DD-PBE0 on HSE06 geometries predicts that the Ge_Y–Ca_Y center in cubic yttrium oxide (space group #206) (charge +2, spin 1, on the Y site with 6 O at a mean 2.28 Å and the Y site with 6 O at a mean 2.28 Å, about C1 symmetry, nucleus: O with 1 Ge at 1.78 Å, 2 Y at 2.46 to 2.64 Å and 1 Ca at 2.68 Å, 3.08 Å from the atom with the most spin) has a ¹⁷O Fermi contact term of -3.48 MHz, a ¹⁷O anisotropic hfi parameter (A∥ − a)/2 of -3.93 MHz, a ¹⁷O NQCC of -6.23 MHz and a net spin within the atom's Voronoi cell of 0.058 electrons.
r2SCAN on HSE06 geometries gives the Sc_Ga–Mn_Ga center in alpha-gallium nitride (charge -1, spin 5/2, about Cs symmetry, nucleus: Ga with 4 N at 1.90 to 1.97 Å, 3.18 Å from the atom with the most spin, mean of 2 alike) a CQ(⁶⁹Ga) of -11.9 MHz and a net spin within the atom's Voronoi cell of 0.009 electrons.
ωB97M-V//ωB97X-D3(BJ) predicts that the metathesis reaction Si(CH2CH3)2(CH3)2 + Zn(C2H5)2 → Si(CH2CH3)3(CH3) + Zn(C2H5)(CH3) in the gas phase (remark: not checked against measurements) has an enthalpy barrier at 298 K with respect to the free reactants on the singlet potential energy surface of 209.0 kJ/mol.
DFT-PBEsol predicts that the band of the bend of OH bonded to two Zr (the higher in wavenumber of 2 such; one mode per cell) at the reacting site before the step O-H* + O-HfCl3* → (O)2HfCl2* + HCl (earlier: HfCl4 binds at O-H and loses Cl as HCl) on hydroxylated monoclinic ZrO2(-111), with 4.5 bridging OH per nm² (1.3 nm² cell) (remark: not checked against measurements; rough, from few k-points) has a per-cell infrared absorption intensity summed over x and y in the surface plane of 85 km/mol.